Computed values

* Ca4H6BrCl (C2/m): r2SCAN meta-GGA average nearest-neighbor distance around Br (CN = 14) 3.188 Å, average nearest-neighbor distance around Cl (CN = 14) 3.164 Å